Calculated properties

[r²SCAN] YSc2Ni2 [P4/mbm, tetragonal]: plasma frequency ω_p = 2.54 eV, Fermi velocity v_F (rms) = 2.22 ×10⁵ m/s, product of electrical resistivity ρ and carrier mean free path λ = 19.0 ×10⁻¹⁶ Ω m², minimum plasma energy ħω_p = 2.09 eV, ω_p,max = 3.25 eV, product of resistivity and electron mean free path along the most favourable axis = 12.8 ×10⁻¹⁶ Ω m²
[r²SCAN] Y2Rh2Ga [C2/c]: DOS at E_F = 0.46 per eV per atom
[r²SCAN+U] AgFe(SeO4)2 [C2/m]: m_h* (11° from c) = 5.1 m_0, b-axis hole mass m_h,b = 8.5 m_0, hole mass 11° off the bc-plane normal = 13 m_0
[r²SCAN] ZrNbAl2 [Pnma, orthorhombic]: plasma frequency ω_p = 3.02 eV, Fermi velocity v_F (rms) = 3.85 ×10⁵ m/s, product of electrical resistivity ρ and carrier mean free path λ = 21.6 ×10⁻¹⁶ Ω m², minimum plasma energy ħω_p = 2.22 eV, ω_p,max = 3.97 eV, product of resistivity and electron mean free path along the most favourable axis = 12.7 ×10⁻¹⁶ Ω m²